Within HSE06 on r2SCAN geometries, an O atom (bonded to 2 In, 1 Ga and 1 Zn; 2.91 Å from the defect) at an O vacancy (charge 0; the missing O was bonded to 3 In; nearest metals In at 1.7 Å, In at 1.8 Å, In at 2.1 Å, Zn at 3.1 Å and In at 3.2 Å) in amorphous InGaZnO4 (remark: such values missed their lab check; a learned potential made the glass) is found to have a ¹⁷O NMR quadrupolar coupling parameter C_Q of 2.09 MHz.